Calculated properties

Ba₂Ag₃Al₄Ge (P-4m2)
functional: DFT-r2SCAN
volume: 23.4 Å³/atom

Mg₂PtAu₆ (C2/m)
functional: DFT-r2SCAN
volume: 17.0 Å³/atom

Fr₂CaCl₄ (I4/mmm)
functional: r²SCAN+rVV10
volume: 35.8 Å³/atom

Ag₆NiF₈ (R-3)
functional: r²SCAN+U
volume: 13.6 Å³/atom

cubic cesium antimonide
functional: r²SCAN+rVV10
volume: 46.9 Å³/atom

EuNi₂ (Fd-3m)
functional: DFT-r2SCAN
volume: 15.7 Å³/atom

Ni₃Cu₄ (I4/mmm)
functional: DFT-r2SCAN
volume: 11.0 Å³/atom

C₁₆H₁₆N₂S₂ (P-1)
functional: r²SCAN+rVV10
volume: 10.2 Å³/atom

La5As4S (Immm)
functional: r²SCAN+rVV10
volume: 28.6 Å³/atom

Ti₂PdC (P6₃/mmc)
functional: DFT-r2SCAN
volume: 13.1 Å³/atom

GaSBr (Pmn21)
functional: r²SCAN+rVV10
volume: 25.3 Å³/atom

Li3Cr2TiO6 (P-1)
functional: r²SCAN+U
volume: 9.0 Å³/atom